First-principles data

Task: estimate the r2SCAN + one-dimensional multiphonon theory with HSE06 coupling result for Li on Ga's site next to a vacancy of O in beta-Ga2O3 (C2/m) (on the O site with 3 Ga neighbours at a mean 1.91 Å and the Ga site with 6 O neighbours at a mean 2.00 Å, net spin 1 μB at charge -1 and 0 μB at charge -2, in a metastable form at charge -2) (remark: one charge is never the lowest (negative U); such values missed their lab check badly, and real capture can be far faster).
Answer: σn (direct multiphonon, 300 K, q = -1) 6.6e-18 cm²

Q: What does DFT-PBEsol give for rocksalt MgO with 2 substitutional B_Mg and 1 V_Mg per 16 f.u. (lowest arrangement found, stress-free, space group Fmm2, pseudocubic axes a ≤ b ≤ c) (remark: the same calculation in r2SCAN+rVV10 missed its lab check)?
A: The soft TO mode frequency for E ∥ a is 447 cm-1, the frequency of the soft mode polarized along b is 447 cm-1, the frequency of the soft mode polarized along c is 184 cm-1, the fraction of the a-axis ionic permittivity due to the soft mode is 0.13, the ratio of the soft-mode dielectric strength to the ionic permittivity along b is 0.13 and the fraction of the c-axis ionic permittivity due to the soft mode is 0.43.

Q: What does DFT-r2SCAN give for an O atom (bonded to 2 In and 1 Ga; 3.78 Å from the defect) at interstitial H (charge +1; as a hydroxyl; nearest metals Ga at 2.4 Å, Ga at 2.5 Å, In at 2.7 Å, Ga at 2.9 Å and Ga at 3.0 Å) in amorphous In-Ga-Zn oxide (In:Ga:Zn = 2:3:1) (remark: not checked against measurements; a learned potential made the glass; without the cell's charged background, about 0.2 eV higher per unit of positive charge; with the core hole its sign may differ)?
A: The initial-state O 1s core-level binding energy shift relative to the O average in the defect-free film is 0.19 eV and the change in the atom's initial-state O 1s binding energy on introducing the defect is 0.04 eV.

Q: What does LDA on r2SCAN+rVV10 geometries give for a short-circuited W(110)/wurtzite Zn₀.₆₇Mg₀.₃₃O(0001)/W(110) capacitor (thickness 8 cation planes, ordered alloy, minority cation in zigzag chains, electrode bcc W strained to match the film, single polar domain) (remark: the same calculation in r2SCAN+rVV10 missed its lab check; the electrode is strained by up to 5.7%; an interface reacted; carriers spilled into the film in r2SCAN+rVV10, so barriers and fields reflect a pinned band edge, not the interface; includes any change in the interface's bonding)?
A: The change in electron Schottky barrier height on polarization reversal (P away from minus toward the electrode) is -0.59 eV.